DFT results

Crystal; Symmetry; Theory; Remark; Enthalpy of formation [eV/atom]; measured
CaMgYTaO6; F-43m, cubic; AM05; doubtful: it includes the strain energy of another functional's geometry; -2.97; -
In4SnS4; Pa-3, cubic; HSE; -; -0.60; -
Fr2KScCl6; Fm-3m; PET-MAD-S 1.6 (machine-learned potential); -; -2.42; -
Ta2NbMo3; R-3m, rhombohedral; r²SCAN; -; 0.02; -
TiAlS3; Pnma, orthorhombic; r²SCAN; -; -1.27; -
AgNi3In; P-1, triclinic; PET-OMat-S (machine-learned potential); -; 0.06; -
CrTi5ZrN7; R3m; r²SCAN; doubtful: it includes the strain energy of another functional's geometry; -1.77; -
Ti5Fe3; Cmmm; r²SCAN; -; -0.04; -
Ba2Ca2Au4BiSb3; Cm, monoclinic; GGA-PBEsol; -; -0.85; -
CrVHfN3; P3m1, trigonal; WC; doubtful: it includes the strain energy of another functional's geometry; -1.18; -
NaHS; P4/nmm, tetragonal; BEEF-vdW; doubtful: it relaxed to a cell whose proportions differ from the given one's by over 8%; -0.73; NaHS (R-3m): formation enthalpy -238.9 kJ/mol (298.15 K)
SrAg2SnS3Se; P21, monoclinic; LDA; doubtful: it includes the strain energy of another functional's geometry; -0.75; -
RhCo2CuAl4; R-3m; PET-OMat-S (machine-learned potential); -; -0.59; -
Sc3CoIn3Ge2; P-62m; GGA-PBEsol; -; -0.54; -
Fe2Pd3Pt3; Fmmm, orthorhombic; r²SCAN; -; -0.23; -
TiAu6Ag; C2/m, monoclinic; optPBE-vdW; -; -0.18; -